With r2SCAN+rVV10, we obtain for Na-substituted SrZrO₃ perovskite (2 Na replacing Sr, 1 O vacancy, 8-f.u. cell) (lowest arrangement found, stress-free, space group Pm) (remark: not checked against measurements) an ECoN(Na) of 4.9, a maximum displacement of sodium atoms from their ideal sites of 0.38 angstrom, an avg. bond distance for Zr of 2.081 angstrom, a min. Zr bond length of 1.950 angstrom, an ECoN(Zr) of 5.7 and a maximum displacement of zirconium atoms from their ideal sites of 0.23 angstrom.